| Compound | Case | Method | Remark | Result |
|---|---|---|---|---|
| the reaction HCl* → Cl* + H* on Rh(111) | - | harmonic transition-state theory on r2SCAN+rVV10//rev-vdW-DF2 | the same calculation in rev-vdW-DF2 missed its lab check on barriers; no saddle was found on the path; the slab's lower magnetic state isn't used | log₁₀(k_−1/s⁻¹), reverse step, per site with θ = 1 for each reacting adsorbate, T = 300 °C -0.3; reactive sticking coefficient at 300 °C (log10) 0.0 |
| protonation of adsorbed acac by N2H4* to form Hacac* and NH2NH* on Ru(0001) | Hacac: acetylacetone (enol), acac: acetylacetonate | harmonic transition-state theory on r2SCAN+rVV10//rev-vdW-DF2 | the same calculation in rev-vdW-DF2 missed its lab check on barriers; close to its periodic image, so may depend on the cell's size | log₁₀(k_−1/s⁻¹), reverse step, per site with θ = 1 for each reacting adsorbate, T = 300 °C 10.3 |
| H atom transfer from adsorbed SiHOH to the Si-terminated (112) surface of tetragonal MoSi2, leaving SiOH* | - | harmonic transition-state theory on optB88-vdW//rev-vdW-DF2 | the same calculation in rev-vdW-DF2 missed its lab check on barriers; the surface itself rearranges | log₁₀(k_−1/s⁻¹), reverse step, per site with θ = 1 for each reacting adsorbate, T = 300 °C 5.2 |
| the reaction SiH3CH3* → CH3* + SiH3* on Si-terminated TaSi2(10-12) | - | harmonic transition-state theory on RPBE//rev-vdW-DF2 | only an estimate, as no saddle converged; a reactant or product has no intact minimum; further bonds break past the saddle | log₁₀(k_−1/s⁻¹), reverse step, per site with θ = 1 for each reacting adsorbate, T = 300 °C 1.4 |
| SiH3SiH2SiH2* decomposition to SiH3SiH2* and SiH2* over the Si-terminated (210) facet of TiSi (lattice parameters ordered b < c < a) | - | harmonic transition-state theory on rev-vdW-DF2 | this method missed its lab check on barriers | log₁₀(k_−1/s⁻¹), reverse step, per site with θ = 1 for each reacting adsorbate, T = 300 °C 5.5 |
| Langmuir–Hinshelwood step Al(C2H5)(a) + H(a) → Al(a) + C2H6(a) on the Al-terminated (110) face of Al3Ta | - | harmonic transition-state theory on optB88-vdW//rev-vdW-DF2 | the same calculation in rev-vdW-DF2 missed its lab check on barriers | log₁₀(k_−1/s⁻¹), reverse step, per site with θ = 1 for each reacting adsorbate, T = 300 °C -4.5 |
| SiCl2I(ads) → SiCl2(ads) + I(ads) on Ni-terminated δ-Ni2Si(100) (axes b < a < c) | - | harmonic transition-state theory on rev-vdW-DF2 | this method missed its lab check on barriers | log₁₀(k_−1/s⁻¹), reverse step, per site with θ = 1 for each reacting adsorbate, T = 300 °C 7.1 |
| surface reaction AlH(CH3)2Br* + TiBr3* → Al(CH3)2Br* + TiHBr3* on the Al-terminated γ-TiAl(110) surface | - | harmonic transition-state theory on RPBE//rev-vdW-DF2 | close to its periodic image, so may depend on the cell's size; the barrier may be far too high, as the path may not begin at the reactant's lowest pose; only an estimate, as no saddle converged | log₁₀(k_−1/s⁻¹), reverse step, per site with θ = 1 for each reacting adsorbate, T = 300 °C 1.5 |
| reaction MoCp(CO)* → Mo(CO)* + (Cp)* on Mo(110) | - | harmonic transition-state theory on RPBE//rev-vdW-DF2 | - | log₁₀(k_−1/s⁻¹), reverse step, per site with θ = 1 for each reacting adsorbate, T = 300 °C 5.7 |
| SiI3CH2CHCH2(ads) → SiI2CH2CHCH2(ads) + I(ads) on CoSi(100) with mixed Co/Si termination | - | harmonic transition-state theory on RPBE//rev-vdW-DF2 | a pose with a barely broken bond is lower | log₁₀(k_−1/s⁻¹), reverse step, per site with θ = 1 for each reacting adsorbate, T = 300 °C -2.7 |
| the reaction WOCl4* + SiI3* → WOCl3* + SiClI3* on Si-terminated tetragonal WSi2(112) | - | harmonic transition-state theory on optB88-vdW//rev-vdW-DF2 | the same calculation in rev-vdW-DF2 missed its lab check on barriers; the surface itself rearranges; an adsorbate has partly split; close to its periodic image, so may depend on the cell's size; the barrier may be far too high, as the path may not begin at the reactant's lowest pose; only an estimate, as no saddle converged; further bonds break past the saddle | log₁₀(k_−1/s⁻¹), reverse step, per site with θ = 1 for each reacting adsorbate, T = 300 °C 5.8 |
| the reaction Ti(NH3)Br2* → Ti(NH3)Br* + Br* on N/Ti-terminated TiN(100) | - | harmonic transition-state theory on optB88-vdW//rev-vdW-DF2 | the same calculation in rev-vdW-DF2 missed its lab check on barriers; a lower minimum than the products' lies just after the saddle | log₁₀(k_−1/s⁻¹), reverse step, per site with θ = 1 for each reacting adsorbate, T = 300 °C 13.1 |
| dissociation step *CH2CO → *CH2 + *CO on the (0001) facet of Co | - | harmonic transition-state theory on rev-vdW-DF2 | this method missed its lab check on barriers | log₁₀(k_−1/s⁻¹), reverse step, per site with θ = 1 for each reacting adsorbate, T = 300 °C 5.9; reactive sticking coefficient at 300 °C (log10) 0.0 |
| fragmentation of surface-bound [Al(N(CH3)2)2(acac)] into Al(N(CH3)2)2 and acac adsorbates on the aluminum/scandium-terminated (111) facet of Al3Sc | acac: acetylacetonate | harmonic transition-state theory on RPBE//rev-vdW-DF2 | DFT didn't follow the whole path | log₁₀(k_−1/s⁻¹), reverse step, per site with θ = 1 for each reacting adsorbate, T = 300 °C 0.1; reactive sticking coefficient at 300 °C (log10) -18.3 |
| *Al(C2H5)2 + *RuF5 → *Al(C2H5)2F + *RuF4 on Al-terminated RuAl(100) | - | harmonic transition-state theory on rev-vdW-DF2 | this method missed its lab check on barriers | log₁₀(k_−1/s⁻¹), reverse step, per site with θ = 1 for each reacting adsorbate, T = 300 °C -11.6 |
| reaction Ti(C2H5)CpCl2* → Ti(C2H4)CpCl2* + H* on Al-terminated Al3Ti(110) | - | harmonic transition-state theory on rev-vdW-DF2 | this method missed its lab check on barriers; the barrier may be too low, as DFT didn't follow the whole path; the barrier may be far too high, as the path may not begin at the reactant's lowest pose | log₁₀(k_−1/s⁻¹), reverse step, per site with θ = 1 for each reacting adsorbate, T = 300 °C 8.8 |